1. tetragonal LiGe (#88): r2SCAN + spin-orbit coupling (remark: The undoped crystal's own electrons and holes change the coefficient by 10 μV/K or more up to 10²⁰ per cm³ at 300 K, up to 10²⁰ at 600 K and up to 10²⁰ at 900 K, and the second set's often at heavier doping and lower temperature too. Those values, of which some even have their sign reversed, hang on the overlap, and on giving electrons and holes the same relaxation time. r2SCAN can close a real gap. HSE06 gives these bands no gap) intrinsic Seebeck coefficient at room temperature -3 μV K⁻¹, intrinsic Seebeck coefficient at 600 K -3 μV K⁻¹, intrinsic Seebeck coefficient at 900 K 2 μV K⁻¹
2. orthorhombic BaSrZnAs2 (#36): r2SCAN + spin-orbit coupling (remark: The undoped crystal's own electrons and holes change the coefficient by 10 μV/K or more up to 10¹⁸ per cm³ at 900 K, and the second set's often at heavier doping and lower temperature too. Those values hang on the gap, and on giving electrons and holes the same relaxation time. r2SCAN usually makes a gap too narrow. HSE06 gives these bands a gap of 1.08 eV) undoped electrical conductivity over relaxation time at 600 K 0.0013 ×10¹⁸ per Ω m s, undoped electrical conductivity over relaxation time at 900 K 0.037 ×10¹⁸ per Ω m s
3. cubic CaCu6O8 (#225): DFT-r2SCAN net magnetic moment μ 0.13 μB per atom
4. HgZn2Te3 (Cc), electrons: HSE06 + spin-orbit coupling thermopower S with 1e+18 carriers/cm³ at 900 K -339 μV K⁻¹, thermopower S with 1e+19 carriers/cm³ at 900 K -164 μV K⁻¹, thermopower S with 1e+20 carriers/cm³ at 900 K -102 μV K⁻¹
5. Cr2TiO4 (I41/amd), at 300 K: r2SCAN+U v_median of heat carriers along the axis of largest κ 2.5 km s⁻¹, median lifetime of phonons carrying heat along the best-conducting direction 4.8 ps
6. monoclinic rhenium trioxide fluoride (#13): r2SCAN+rVV10 mean vibrational wavenumber of the Re sublattice 198 cm^-1, mean vibrational wavenumber of the O sublattice 504 cm^-1, mean vibrational wavenumber of the F sublattice 331 cm^-1
7. monoclinic Sn(SO4)2·2H2O (#14): r2SCAN+rVV10 F_vib including zero-point energy at 50 K 143 meV per atom, F_vib including zero-point energy at 100 K 141 meV per atom, F_vib including zero-point energy at 200 K 134 meV per atom, F_vib including zero-point energy at 298 K 122 meV per atom, F_vib including zero-point energy at 600 K 58 meV per atom, F_vib including zero-point energy at 1000 K -71 meV per atom
8. monoclinic praseodymium orthotantalate (#14), at T = 600 K: DFT-r2SCAN κ_lat 1.9 W/(m K), lattice thermal conductivity without isotope scattering 1.9 W/(m K), polycrystalline lattice thermal conductivity (100 nm grain size) 1.7 W/(m K), thermal diffusivity of the lattice 0.65 mm²/s, ρc_v 2.86 MJ/(m³ K), heat-capacity-weighted anharmonic linewidth (% of frequency) 6.4
9. CaAl2As2O7 (R32): DFT-r2SCAN (remark: signs depend on the cell's orientation) linear EO (Pockels) coefficient r11 -0.93 pm/V, linear EO (Pockels) coefficient r41 -0.13 pm/V
10. Ba3NF3 (P21/m), electrons: HSE06 + spin-orbit coupling thermopower S with 1e+18 carriers/cm³ at 900 K -630 μV K⁻¹, thermopower S with 1e+19 carriers/cm³ at 900 K -432 μV K⁻¹, thermopower S with 1e+20 carriers/cm³ at 900 K -237 μV K⁻¹, thermopower S with 1e+21 carriers/cm³ at 900 K -89 μV K⁻¹
11. titanite-type CaAlTaO5: DFT-HSE06 high-frequency relative permittivity 3.48, optical refractive index 1.87, optical anisotropy Δn 0.051, sub-bandgap reflectance 0.091, optical polarizability 10.9 Å³ per formula unit
12. Al2SnO4 (Ama2), at 300 K: DFT-r2SCAN phonon frequency at 50% of cumulative κ_lat (grain size 100 nm) 81 cm^-1, phonon frequency at 90% of cumulative κ_lat (grain size 100 nm) 358 cm^-1